Crystal  Space group  Case  Method  E_surf [J/m^2]
ZnCdMgO3(11-20) surface  P3m1  film thickness 8.4 Å  DFT (PBE)  0.80